At the r²SCAN ΔSCF level, an O atom (of a hydroxyl; neighbours Zn at 2.04 Å (which has 4 O), Zn at 2.11 Å (4 O), In at 2.30 Å (5 O); H at 0.991 Å; 0.99 Å from the defect) at an O vacancy holding two H (charge +2; as one H on metal and a hydroxyl; the missing O was bonded to 2 In and 1 Zn; nearest metals In at 2.0 Å, In at 2.1 Å, Zn at 2.3 Å, In at 3.2 Å and Zn at 3.3 Å) in amorphous In-Ga-Zn oxide (In:Ga:Zn = 5:1:3) (remark: a learned potential made the glass; without the cell's charged background, about 0.2 eV higher per unit of positive charge) shows an O 1s core-level shift (CLS) from the mean O binding energy in the pristine film of 1.46 eV. At the RPBE level, the Σ9(552)/(-1-12)[1-10] asymmetric tilt grain boundary of fcc iridium (remark: not checked against measurements; the cut leaves faces that lie above the crystal's plain ones) shows an ideal work of separation of 3.90 J/m2. According to CCSD(T)//ωB97X-D3(BJ), the protonolysis reaction Si(CH3)4(g) + HCl(g) → SiCl(CH3)3(g) + CH4(g) (remark: the same calculation in ωB97M-V missed its lab check on activation energies) has a H(TS) − H(separated reactants) at 298 K on the singlet (S = 0) surface of 160.0 kJ mol⁻¹. At the r²SCAN+rVV10//rev-vdW-DF2 level, TiBr3* → TiBr2* + Br* on N/Ti-terminated TiN(100) (remark: the same calculation in rev-vdW-DF2 missed its lab check) shows an E_a from the adsorbed reactant of 0.75 eV. According to LC-ωPBE-D3(BJ)/SMD//B3LYP-D4, the cleavage of the Si-N bond in Si(NHSiH3)2F-NHSiH3 (Si3N4 cluster model) by aqueous HF in the presence of acetic acid (associative alternative to the most favorable pathway found, 1 M etchant as a preformed complex, 3 added explicit waters) (remark: this method missed its lab check; ωB97M-V's Si-N barriers are far below those from measured etch rates) has a Δ‡G at 25 °C (greatest increase from the reactants or any preceding local minimum) of 49.2 kJ mol⁻¹. According to rev-vdW-DF2//r²SCAN+rVV10, the etch step (*Ge)(*GeH)2GeH + H2O(g) + H2O(g) → (*Ge)(*GeH)GeH(OH) + *GeH2 + H2O(g) (H2O breaking the Ge-Ge chain bond, with a second H2O as the proton's relay) on (110) surface of germanium with every outermost atom terminated by a single hydrogen atom (1.36 nm² supercell) (remark: not checked against measurements) has a coadsorption energy E_coads of both reactant molecules (negative = bound) of -0.48 eV, a net energy change from isolated reactants to isolated products of 1.00 eV, an adsorbed product complex energy with respect to the isolated reactants of 0.68 eV and a desorption energy E_des of the volatile product of 0.32 eV. According to transition-state theory on r²SCAN+rVV10, the reaction Si-N + H2O → Si-OH + H-N of one molecule with one Si-N bond in Hf2Si2O5N2 (amorphous) (cleavage of one typical 1.69 Å bond between the attacked Si (bonded to 2 O, 2 N) and N (bonded to 3 Si, at 120° and 151° to the cleaved bond)) (remark: not checked against measurements; a learned potential made the glass; other bonds change too; the search is unsure in glasses with a metal; includes the molecule's move from another atom, where it may react more easily; the attacked bond doesn't fully break; no tunnelling or back reaction) has a decadic logarithm of the rate coefficient in s⁻¹ for a molecule in the site neighbouring the bond at 400 °C of -9.7 and a decadic logarithm of the rate coefficient in s⁻¹ for a molecule in the site neighbouring the bond at 900 °C of -0.3. According to r²SCAN on r²SCAN+rVV10 geometries, a Si atom (bonded to 4 Br) of intact adsorbed SiBr4 on bare NiSi(010), in the setting Pnma, whose b is the shortest axis (coverage 0.89 per nm²) (remark: the thin slab distorts; the surface is metastable, as it has a lower form; at best metastable, as a reacted form is lower) has a ground-state Bader charge of Si of 2.53 e, a Si Bader charge (core-hole state, incl. hole charge) of 1.13 e and a Bader electron gain ΔN of the adsorbate in response to core ionization (overestimates the transferred charge) of 1.02.